DFT results

hydroxylated α-Al2O3(0001) termination with 15.3 μ-OH/nm², O atom (in C4H10AlO3; bonded to H, O and Al; donating an H bond to O) of the adsorbed product of the step O-AlEt2* + O3 → O-AlEt(CH2CH2-OOOH)* (earlier: AlEt3 monomer binds at O-H and loses Et as C2H6), adsorbed at a surface density of 0.73 × 10¹⁴ per cm² | r²SCAN ΔSCF on r²SCAN+rVV10 geometries (remark: not checked against measurements; the product may have lower forms) | O 1s core-level shift in the initial-state approximation (referenced to O bonded to O in gas-phase O3) -2.00 eV
SiO2 on Si0.75Ge0.25(001) strained to Si, O atom (bonded to 2 Si at 1.62 to 1.71 Å with an angle of 167°; 3.8 Å from the defect's centre; 0.1 Å into the amorphous SiO2 from the interface) at a Si vacancy (charge -1; spin moment 1 μB; 3.4 Å into the Si0.75Ge0.25 from the interface) in a stack | PBEsol ΔSCF on HSE06 geometries (remark: atoms' shifts narrowly missed their lab check; one small model of the interface; the alloy is an ordered stand-in; atoms move off their sites; a bond of the stack has broken; the defect has rebonded away from its first site) | initial-state component of the O 1s binding-energy shift, referenced to the average peak position inside the pristine a-SiO2 -0.29 eV | screening contribution to the O 1s binding-energy shift with respect to the average inside the a-SiO2 without the defect -1.44 eV
α-cristobalite SiO2(101) slab with single (Q3) silanols at a coverage of 4.9 nm⁻², O atom (in C2H6GaO3; bonded to 2 O) of the adsorbed product of the step O-GaMe2* + O3 → O-GaMe(OOOMe)* (earlier: GaMe3 binds at O-H and loses Me as CH4), adsorbed at a surface density of 0.61 × 10¹⁴ per cm² | r²SCAN ΔSCF on r²SCAN+rVV10 geometries (remark: its lab check passed, but had no case like this; the product may have lower forms) | initial-state term of ΔE_B(O 1s) relative to the substrate line 2.49 eV
pristine Cu2O (111) facet, O atom (bonded to H and C) of intact adsorbed HCOOH, adsorbed at a surface density of 0.81 × 10¹⁴ per cm² | r²SCAN ΔSCF on r²SCAN+rVV10 geometries (remark: not checked against measurements; another termination may be more stable; the surface is metastable, as it has a lower form; partly dissociated, with a bond stretched by over 18%; includes a rearrangement of the slab) | O 1s initial-state CLS relative to the O bonded to H and C in the free HCOOH molecule -0.32 eV
amorphous HfO2 on amorphous InGa3Zn2O8, O atom (bonded to 1 H at 0.96 Å, 1 Zn at 1.99 Å, 1 In at 2.17 Å and 1 Hf at 2.36 Å; bonded to the added H; 0.1 Å into the amorphous InGa3Zn2O8 from the interface) at a Ga vacancy with added 2 H (charge +2; spin moment 1 μB; 2.3 Å into the amorphous InGa3Zn2O8 from the interface) in a stack | PBEsol ΔSCF on HSE06 geometries (remark: atoms' shifts narrowly missed their lab check; one small model of the interface; includes a wider rearrangement of the stack; an unsure alignment; atoms move off their sites; the passivant doesn't stay bonded at the defect) | initial-state component of the O 1s binding-energy shift, referenced to the average peak position inside the pristine a-InGa3Zn2O8 0.80 eV | screening contribution to the O 1s binding-energy shift with respect to the average inside the a-InGa3Zn2O8 without the defect 0.68 eV